Calculated properties

## CoMoCl5 (P-1)
r2SCAN+rVV10 results
net spin moment: 0.00 μB per atom

## AuYSe2 (Pnnm, #58)
r2SCAN+rVV10 results
net spin moment: 0.00 μB per atom

## MgH6C2O6S2 (P-3, #147)
r2SCAN+rVV10 results
net spin moment: 0.00 μB per atom

## Ru2BaB2 (Fddd, #70)
r2SCAN meta-GGA results
net spin moment: 0.00 μB per atom

## HeK4ZnAs2 (R-3m, #166)
r2SCAN meta-GGA results
net spin moment: 0.00 μB per atom

## OsTaP (Pnma, #62)
r2SCAN meta-GGA results
net spin moment: 0.00 μB per atom

## GdN (Fm-3m)
r2SCAN meta-GGA results
net spin moment: 3.50 μB per atom
experiment: saturation moment per atom 3.5 μB

## Ba2Pd3O4Br2 (I4/mmm)
HSE06 hybrid DFT results
net spin moment: 0.00 μB per atom

## Cd(OH)2 (Cmc21)
r2SCAN+rVV10 results
net spin moment: 0.00 μB per atom

## Rh2ZnCsTe6 (P-31m, #162)
r2SCAN meta-GGA results
net spin moment: 0.00 μB per atom

## Fe8ZrYB2 (P6/mmm, #191)
r2SCAN meta-GGA results
net spin moment: 1.36 μB per atom

## rock salt lead(II) telluride (Fm-3m, #225)
r2SCAN+rVV10 results
net spin moment: 0.00 μB per atom

## MnKRbBr5 (Pmmm, #47)
r2SCAN+U results
net spin moment: 0.00 μB per atom

## SnPdCa8O12 (R-3, #148)
r2SCAN meta-GGA results
net spin moment: 0.00 μB per atom

## ScBr3 (scandium tribromide) (R-3, #148)
r2SCAN+rVV10 results
net spin moment: 0.00 μB per atom

## MnWMoO7 (R3)
r2SCAN+U results
net spin moment: 0.00 μB per atom